{"formula": "Fe2Pt4Pd3", "sg": "C2/m", "xc": "SevenNet-0 (machine-learned potential)", "remark": "without LO-TO splitting", "highest optical phonon frequency at Γ [cm^-1]": 186}
{"formula": "Cr8Ru", "sg": "I4/mmm", "xc": "r2SCAN", "remark": "without LO-TO splitting", "highest optical phonon frequency at Γ [cm^-1]": 371}